When GaPt2YSi (P4/nmm) is calculated with PET-OMAD-S (machine-learned potential), the lowest zone-center optical phonon frequency (negative if imaginary) is 56.45 cm-1.
We ran GGA-PBEsol on InMg2Ca8 (Imm2) and found that its lowest zone-center optical phonon frequency (negative if imaginary) is 11.55 cm-1.
When CuRhSe4 (P2/m) is calculated with GGA-PBEsol, the lowest zone-center optical phonon frequency (negative if imaginary) is 75.53 cm-1.
When Ta4SiSe8 (F-43m) is calculated with PET-MAD-S 1.6 (machine-learned potential), the lowest zone-center optical phonon frequency (negative if imaginary) is 60.05 cm-1.
When Ga5FeRu4 (P4/mmm) is calculated with r2SCAN meta-GGA (remark: doubtful), the lowest zone-center optical phonon frequency (negative if imaginary) is -112.3 cm-1.
We ran Stillinger-Weber (force field) on CdZn3Se2Te2 (R3m) and found that its lowest zone-center optical phonon frequency (negative if imaginary) is 41.69 cm-1.
When Ni3PtCo (R3m) is calculated with GGA-PBEsol, the lowest zone-center optical phonon frequency (negative if imaginary) is 67.53 cm-1.
When NiPdCo3 (Cmcm) is calculated with GGA-PBEsol, the lowest zone-center optical phonon frequency (negative if imaginary) is 49.34 cm-1.